Calculated properties

HISS predicts that interstitial Cl near the a-HfO2/a-InGaZn4O7 interface (3.2 Å into the amorphous InGaZn4O7 from interface 2, bonded to 3 Hf + 1 In + 1 Zn at charge +3, bonded to 2 Zn at charge -1) (remark: one site in one model; a metastable level in HSE06; the same calculation in HSE06 missed its lab check) has an E_t − E_v (0/-1), a-InGaZn4O7 of 1.99 eV.
TASK predicts that interstitial N near the a-Al2O3/a-InGaZn4O7 interface (1.7 Å past interface 1 into the amorphous InGaZn4O7, for q = +3 bound to 1 Al + 2 O, for q = -1 bound to 1 O + 3 Zn) (remark: one site in one model; a metastable level in HSE06; its depth differs with its charge; the same calculation in HSE06 missed its lab check) has an E_t − E_v (+1/0), a-InGaZn4O7 of 1.15 eV.